LDA on PBEsol geometries run on IrAl in Pm-3m, no. 221, N atoms dispersed at random in the lattice interstices, 11.8 per 100 lattice sites, initial site selected by a machine-learning potential (remark: the interstitials may not be on their most stable site; many interstitials left their starting site) finished: per-interstitial energy change if relaxed from the site found by a DFT search instead = 0.03 eV
LDA on PBEsol geometries run on CoSi2 in Fm-3m, randomly placed interstitial C atoms, 12.1 per 100 lattice sites, begun on the site that a learned potential chose (remark: the interstitials may not be on their most stable site; the lattice partly rebuilt itself on relaxing; a cell changed shape, which a film might not allow; not fully relaxed) finished: per-interstitial energy change on starting instead near Co sites, with the Co atoms moved between the sites = 0.11 eV, per-interstitial energy change if relaxed from the site found by a DFT search instead = -0.21 eV